Simulation summary

- Ca5Zn4 [C2/m], (001) surface, ending in CaZn over CaZn, CaZn and CaZn: DFT-r2SCAN work function 3.0 eV
- HfZrAu4 [P4/mmm], (100) surface, ending in HfAu2 over ZrAu2: DFT-r2SCAN work function 4.2 eV
- T-phase Al$_{18}$Mg$_3$Mn$_2$, (110)-oriented surface, top layer 5 Al, then 2 Al: DFT-r2SCAN work function 4.3 eV
- half-Heusler MnRhSb, (111)-oriented surface, top layer Mn, then Rh: DFT-r2SCAN work function 3.7 eV
- CoGeHf [Pnma], (100)-oriented surface, top layer 2 Hf, then Co: DFT-r2SCAN work function 3.5 eV
- Au$_2$Ba$_8$IrPt [P2/m], (001)-oriented surface, top layer 2 Au, then 2 Ba: DFT-r2SCAN work function 3.3 eV
- CaNi$_2$P$_2$ [I4/mmm], (001)-oriented surface, top layer Ca, then P: DFT-r2SCAN work function 2.4 eV
- Ca4Rh3H12 [Im-3m], (110) surface, ending in half a plane of H over Ca2RhH2: DFT-r2SCAN work function 3.3 eV
- GaIrS [Pmn21], (011) surface, ending in Ga over S: DFT-r2SCAN work function 5.0 eV
- Ir$_3$Th$_7$ [P6$_3$mc], (0001)-oriented surface, top layer 3 Ir, then 3 Th: DFT-r2SCAN work function 3.6 eV
- V5Al2C3 [R-3m], (0001) surface, ending in Al over V and C: DFT-r2SCAN work function 4.2 eV
- HfPTi [P$\bar{6}$2m], (11$\bar{2}$0)-oriented surface, top layer Hf, then 3 P: DFT-r2SCAN work function 3.8 eV
- Sc3GaC [Pm-3m], (111) surface, ending in Sc3Ga over C: DFT-r2SCAN work function 3.8 eV
- Ni2Pt [C2/m], (100) surface, ending in NiPt over 2 Ni: DFT-r2SCAN work function 4.6 eV
- CZn$_3$Zr$_3$ [Fd$\bar{3}$m], (110)-oriented surface, top layer Zn, then 2 Zr: DFT-r2SCAN work function 3.6 eV
- Heusler Ni2TiGa [Fm-3m], (110) surface, ending in Ni2TiGa over Ni2TiGa: DFT-r2SCAN work function 4.3 eV
- CaCo$_2$Ge$_4$La [Amm2], (011)-oriented surface, top layer La, then Ge: DFT-r2SCAN work function 3.0 eV
- BiEu$_2$S$_4$ [Pnma], (101)-oriented surface, top layer Bi, then S and Eu: DFT-r2SCAN work function 4.4 eV
- AuBaPtSn$_2$ [P4/nmm], (001)-oriented surface, top layer half a plane of Ba, then Sn: DFT-r2SCAN work function 2.1 eV
- FeHfSi [Pnma], (001)-oriented surface, top layer Hf, then Si: DFT-r2SCAN work function 4.0 eV
- Ca$_3$Pt$_4$Si$_4$ [Immm], (011)-oriented surface, top layer Ca, then Pt: DFT-r2SCAN work function 3.7 eV
- BiLa$_2$Ni [Pnma], (100)-oriented surface, top layer Bi, then La: r2SCAN+rVV10 work function 3.3 eV
- Ag2CrTe4 [Imma], (101) surface, ending in half a plane of Cr over Ag: r2SCAN+rVV10 work function 5.2 eV
- Ag$_2$Si$_2$Y [I4/mmm], (001)-oriented surface, top layer Si, then Y: DFT-r2SCAN work function 4.9 eV
- InPdSr [Pnma], (001)-oriented surface, top layer In, then Pd: DFT-r2SCAN work function 3.6 eV
- Cu7Ag [Fm-3m], (111) surface, ending in 4 Cu over Cu3Ag: DFT-r2SCAN work function 4.8 eV
- HfN$_4$Ti$_3$ [Cmmm], (010)-oriented surface, top layer HfTiN$_2$, then Ti$_2$N$_2$: DFT-r2SCAN work function 2.4 eV
- PtTi4S8 [C2/m], (31-2) surface, ending in 2 S over Ti, Ti, 2 S and 2 S: DFT-r2SCAN work function 5.3 eV
- AgBaCuSb$_2$ [P4/nmm], (001)-oriented surface, top layer Cu, then 2 Sb: r2SCAN+rVV10 work function 4.4 eV
- Mg$_2$Y Laves phase, (0001)-oriented surface, top layer 3 Mg, then Y: DFT-r2SCAN work function 3.8 eV
- Be$_4$NaO$_7$Sb [P6$_3$mc], (0001)-oriented surface, top layer Be, then NaO$_3$: DFT-r2SCAN work function 6.2 eV
- Lu2BiO2 [I4/mmm], (101) surface, ending in half a plane of Bi over O: DFT-r2SCAN work function 4.1 eV